DFT results

reaction 5/2 AlH3(N(CH3)3)(g) + 1/2 [RuF5]2(g) → Ru(s) + 5/2 AlHF2(g) + 5/2 N(CH3)3(g) + 5/2 H2(g) by ωB97M(2) with measured sublimation enthalpies (remark: the same calculation in ωB97M-V missed its lab check) -> reaction enthalpy at 298 K -9.82 eV
deposition of solid Mo from gaseous MoCl4 and CH3CH2OH by MoCl4 + 2 CH3CH2OH → Mo + 2 CH3CHO + 4 HCl, with all other species gaseous by ωB97M(2) with measured sublimation enthalpies (remark: the same calculation in ωB97M-V missed its lab check) -> reaction enthalpy at 298 K 1.13 eV
reaction Co(Me-amd)2(g) + 2 SiH4(g) → CoSi2(s) + 2 CH3NC(CH3)NCH2(g) + 5 H2(g), Me-amd: N,N'-dimethylacetamidinate by ωB97M(2) with measured sublimation enthalpies and rev-vdW-DF2's formation energy of the solid (remark: the same calculation in ωB97M-V missed its lab check) -> reaction enthalpy at 298 K -0.06 eV
reaction TaCl5(g) + 9 SiH3Cl(g) → TaSi2(s) + 7 SiH2Cl2(g) + 13/2 H2(g) by ωB97M(2) with measured sublimation enthalpies and rev-vdW-DF2's formation energy of the solid (remark: the same calculation in ωB97M-V missed its lab check) -> reaction enthalpy at 298 K -2.39 eV
the reaction MoCl4(g) + 3/2 Si2H6(g) → MoSi2(s) + SiCl4(g) + 9/2 H2(g) by ωB97M(2) with measured sublimation enthalpies and rev-vdW-DF2's formation energy of the solid (remark: the same calculation in ωB97M-V missed its lab check) -> reaction enthalpy at 298 K -5.59 eV
the reaction Ir(CH2CHCHCH2)Cp(g) + 15/2 chd(g) → Ir(s) + 17/2 C6H6(g) + 4 H2(g) + 3 CH4(g), chd: 1,3-cyclohexadiene by ωB97M-V with measured sublimation enthalpies (remark: this method missed its lab check) -> reaction enthalpy at 298 K -6.19 eV
reaction 3 Ir(CH2CHCH2)3(g) + 5/3 Si3H8(g) → Ir3Si5(s) + 9 CH3CHCH2(g) + 13/6 H2(g) by ωB97M(2) with measured sublimation enthalpies and rev-vdW-DF2's formation energy of the solid (remark: the same calculation in ωB97M-V missed its lab check) -> reaction enthalpy at 298 K -10.03 eV
reaction Rh(cod)Cp(g) + 69/2 H2O2(g) → Rh(s) + 13 CO2(g) + 43 H2O(g), cod: 1,5-cyclooctadiene by CCSD(T) with measured sublimation enthalpies -> reaction enthalpy at 298 K -114.70 eV
reaction 3 RhCp(CO)2(g) + 4/3 Si3H8(g) → Rh3Si4(s) + 3 CpH(g) + 6 CO(g) + 23/6 H2(g) by ωB97M(2) with measured sublimation enthalpies and rev-vdW-DF2's formation energy of the solid (remark: the same calculation in ωB97M-V missed its lab check) -> reaction enthalpy at 298 K -2.99 eV
the reaction Ni(tmeda)Cl2(g) + [Al(N(CH3)2)3]2(g) → Ni(s) + 2 Al(N(CH3)2)2Cl(g) + tmeda(g) + 2 CH3NCH2(g) + H2(g), tmeda: tetramethylethylenediamine by ωB97M-V with measured sublimation enthalpies (remark: this method missed its lab check) -> reaction enthalpy at 298 K 3.75 eV
the reaction 3 MoH2Cp2(g) + 1/2 Si2H6(g) → Mo3Si(s) + 6 CpH(g) + 3/2 H2(g) by ωB97M(2) with measured sublimation enthalpies and rev-vdW-DF2's formation energy of the solid (remark: the same calculation in ωB97M-V missed its lab check) -> reaction enthalpy at 298 K -0.70 eV
reaction Co(acac)2(g) + 3 AlH(CH3)2(g) → CoAl(s) + 2 AlH2(CH3)(g) + 2 CH2CCHCCH(g) + 4 CO(g) + 17/2 H2(g), acac: acetylacetonate by ωB97M(2) with measured sublimation enthalpies and rev-vdW-DF2's formation energy of the solid (remark: the same calculation in ωB97M-V missed its lab check) -> reaction enthalpy at 298 K 12.93 eV
reaction 1/2 [NiCl2]2(g) + 5/2 SiH3N(CH3)2(g) → NiSi2(s) + 1/2 SiCl4(g) + 5/2 HN(CH3)2(g) + 5/2 H2(g) by ωB97M-V with measured sublimation enthalpies and rev-vdW-DF2's formation energy of the solid (remark: this method missed its lab check) -> reaction enthalpy at 298 K -2.67 eV
the reaction NbF5(g) + 13/2 Si2H6(g) → NbSi2(s) + 5/4 SiF4(g) + 39/4 SiH4(g) by CCSD(T) with measured sublimation enthalpies and rev-vdW-DF2's formation energy of the solid -> reaction enthalpy at 298 K -6.43 eV
reaction TiF4(g) + 5/2 [AlI3]2(g) + 13/2 H2(g) → Al3Ti(s) + 2 AlF2I(g) + 13 HI(g) by ωB97M(2) with measured sublimation enthalpies and rev-vdW-DF2's formation energy of the solid (remark: the same calculation in ωB97M-V missed its lab check) -> reaction enthalpy at 298 K 13.56 eV
reaction TiCl4(g) + 5/2 [AlI3]2(g) + 7/2 H2(g) → TiAl(s) + 4 AlClI2(g) + 7 HI(g) by ωB97M-V with measured sublimation enthalpies and rev-vdW-DF2's formation energy of the solid (remark: this method missed its lab check) -> reaction enthalpy at 298 K 7.90 eV